| crystal | system | functional | remark | energy change on adsorption of the intact molecule (negative if bound) [eV] |
|---|---|---|---|---|
| Si(110) slab with one H adsorbed on each Si atom of the top layer | PH3 adsorbed, surface cell area 1.25 nm² | ωB97M-V//r²SCAN+rVV10 | not checked against measurements | -0.18 |
| amorphous HfO2 with 6.7×10¹⁴ OH/cm² | methanesulfonic acid adsorbed, surface cell area 1.19 nm² | ωB97M-V//r²SCAN+rVV10 | not checked against measurements; one patch of a glass that a learned potential made | -1.21 |
| amorphous Al2O3 with 7.2×10¹⁴ OH/cm² | tricarbonyl(trimethylenemethane)ruthenium adsorbed on a full inhibitor layer of bis(dimethylamino)dimethylsilane (bound by SiMe2(NMe2)2 + H* → SiC4H12N* + C2H7N; 1.8 per nm²), surface cell area 1.11 nm² | r²SCAN+rVV10 | not checked against measurements; one patch of a glass that a learned potential made; the slab has a lower form | -0.55 |
| methylated a-SiO2 representing SiOCH, with surface densities of 2.8 nm⁻² for Si-CH3 and 1.4 nm⁻² for OH | H2 adsorbed on a full inhibitor layer of butylphosphonic acid (bound by BuPO3H2 + OH* → PC4H10O3* + H2O; 0.7 per nm²), surface cell area 1.45 nm² | optB88-vdW//r²SCAN+rVV10 | r2SCAN+rVV10 missed its lab check on layers' densities and losses; one patch of a glass that a learned potential made; the slab may have a lower form | -0.14 |